gas-phase reaction InMeCl2 → InCl2 + Me; a collision-limit estimate on PBE0-D3(BJ) (remark: not checked against measurements); log10 of an upper bound on the high-pressure rate constant in s⁻¹ (200 °C) -10.3; log10 of an upper bound on the high-pressure rate constant in s⁻¹ (300 °C) -5.4; log10 of an upper bound on the high-pressure rate constant in s⁻¹ (400 °C) -2.0
gas-phase reaction LaCp2(NH2) → LaCp2 + NH2; a collision-limit estimate on ωB97M(2)//PBE0-D3(BJ) (remark: not checked against measurements); log10 of an upper bound on the high-pressure rate constant in s⁻¹ (200 °C) -25.7; log10 of an upper bound on the high-pressure rate constant in s⁻¹ (300 °C) -18.2; log10 of an upper bound on the high-pressure rate constant in s⁻¹ (400 °C) -12.8
gas-phase reaction Ti(iPr)(OMe)3 → Ti(OMe)3 + iPr; a collision-limit estimate on ωB97M(2)//PBE0-D3(BJ) (remark: not checked against measurements); log10 of an upper bound on the high-pressure rate constant in s⁻¹ (200 °C) -3.3; log10 of an upper bound on the high-pressure rate constant in s⁻¹ (300 °C) 0.8; log10 of an upper bound on the high-pressure rate constant in s⁻¹ (400 °C) 3.7
the gas-phase reaction NbCl5(NMe3) → NbCl5 + NMe3; a collision-limit estimate on CCSD(T)//PBE0-D3(BJ) (remark: not checked against measurements); log10 of an upper bound on the high-pressure rate constant in s⁻¹ (200 °C) 6.7; log10 of an upper bound on the high-pressure rate constant in s⁻¹ (300 °C) 8.6; log10 of an upper bound on the high-pressure rate constant in s⁻¹ (400 °C) 10.0
the gas-phase reaction [Hf(SiH3)4]2 → 2 Hf(SiH3)4; a collision-limit estimate on ωB97M(2)//PBE0-D3(BJ) (remark: not checked against measurements); log10 of an upper bound on the high-pressure rate constant in s⁻¹ (200 °C) -31.8; log10 of an upper bound on the high-pressure rate constant in s⁻¹ (300 °C) -21.9; log10 of an upper bound on the high-pressure rate constant in s⁻¹ (400 °C) -15.1
gas-phase reaction [Be(OMe)2]2 → 2 Be(OMe)2; a collision-limit estimate on PBE0-D3(BJ) (remark: not checked against measurements); log10 of an upper bound on the high-pressure rate constant in s⁻¹ (200 °C) -4.7; log10 of an upper bound on the high-pressure rate constant in s⁻¹ (300 °C) -0.2; log10 of an upper bound on the high-pressure rate constant in s⁻¹ (400 °C) 2.9
the gas-phase reaction LaCp2(iBu) → LaCp2 + iBu; a collision-limit estimate on PBE0-D3(BJ) (remark: not checked against measurements); log10 of an upper bound on the high-pressure rate constant in s⁻¹ (200 °C) -7.2; log10 of an upper bound on the high-pressure rate constant in s⁻¹ (300 °C) -2.4; log10 of an upper bound on the high-pressure rate constant in s⁻¹ (400 °C) 1.1
gas-phase reaction Pd(PF3)3 → Pd(PF3)2 + PF3; a collision-limit estimate on r2SCAN-D4//PBE0-D3(BJ) (remark: not checked against measurements); log10 of an upper bound on the high-pressure rate constant in s⁻¹ (200 °C) 6.7; log10 of an upper bound on the high-pressure rate constant in s⁻¹ (300 °C) 8.8; log10 of an upper bound on the high-pressure rate constant in s⁻¹ (400 °C) 10.3
the gas-phase reaction HfCpMe3 → HfCpMe2 + Me; a collision-limit estimate on ωB97M(2)//PBE0-D3(BJ) (remark: not checked against measurements); log10 of an upper bound on the high-pressure rate constant in s⁻¹ (200 °C) -18.5; log10 of an upper bound on the high-pressure rate constant in s⁻¹ (300 °C) -12.2; log10 of an upper bound on the high-pressure rate constant in s⁻¹ (400 °C) -7.8
the gas-phase reaction Cr(CO)5(PF3) → Cr(CO)5 + PF3; a collision-limit estimate on PBE0-D3(BJ) (remark: not checked against measurements); log10 of an upper bound on the high-pressure rate constant in s⁻¹ (200 °C) -0.2; log10 of an upper bound on the high-pressure rate constant in s⁻¹ (300 °C) 3.2; log10 of an upper bound on the high-pressure rate constant in s⁻¹ (400 °C) 5.5
gas-phase reaction Re(SiH3)(CO)5 → Re(CO)5 + SiH3; a collision-limit estimate on ωB97M-V//PBE0-D3(BJ) (remark: not checked against measurements); log10 of an upper bound on the high-pressure rate constant in s⁻¹ (200 °C) -14.5; log10 of an upper bound on the high-pressure rate constant in s⁻¹ (300 °C) -8.8; log10 of an upper bound on the high-pressure rate constant in s⁻¹ (400 °C) -4.8
the gas-phase reaction Hf(NMe2)3(acac) → Hf(NMe2)2(acac) + NMe2, acac: acetylacetonato; a collision-limit estimate on PBE0-D3(BJ) (remark: not checked against measurements); log10 of an upper bound on the high-pressure rate constant in s⁻¹ (200 °C) -10.7; log10 of an upper bound on the high-pressure rate constant in s⁻¹ (300 °C) -5.2; log10 of an upper bound on the high-pressure rate constant in s⁻¹ (400 °C) -1.5
gas-phase reaction [InMe2(OtBu)]2 → 2 InMe2(OtBu); a collision-limit estimate on ωB97M(2)//PBE0-D3(BJ) (remark: not checked against measurements); log10 of an upper bound on the high-pressure rate constant in s⁻¹ (200 °C) -3.9; log10 of an upper bound on the high-pressure rate constant in s⁻¹ (300 °C) 0.3; log10 of an upper bound on the high-pressure rate constant in s⁻¹ (400 °C) 3.2
gas-phase reaction AlMeCl2(NCMe) → AlMeCl2 + MeCN, NCMe: acetonitrile; a collision-limit estimate on ωB97M(2)//PBE0-D3(BJ) (remark: not checked against measurements); log10 of an upper bound on the high-pressure rate constant in s⁻¹ (200 °C) 6.8; log10 of an upper bound on the high-pressure rate constant in s⁻¹ (300 °C) 8.7; log10 of an upper bound on the high-pressure rate constant in s⁻¹ (400 °C) 10.0
gas-phase reaction WOF4(PH3) → WOF4 + PH3; a collision-limit estimate on CCSD(T)//PBE0-D3(BJ) (remark: not checked against measurements); log10 of an upper bound on the high-pressure rate constant in s⁻¹ (200 °C) 11.8; log10 of an upper bound on the high-pressure rate constant in s⁻¹ (300 °C) 12.6
gas-phase reaction Hf(NHtBu)(OMe)3 → Hf(OMe)3 + NHtBu; a collision-limit estimate on PBE0-D3(BJ) (remark: not checked against measurements); log10 of an upper bound on the high-pressure rate constant in s⁻¹ (200 °C) -22.9; log10 of an upper bound on the high-pressure rate constant in s⁻¹ (300 °C) -15.2; log10 of an upper bound on the high-pressure rate constant in s⁻¹ (400 °C) -9.9